Computed values

| compound | symmetry | case | theory | r²SCAN bandgap before the G₀W₀ correction [eV] |
|---|---|---|---|---|
| Li$_{24}$Zr$_6$O$_{29}$ | Cm, No. 8 | start: r²SCAN | derived from DFT (r2SCAN) | 2.95 |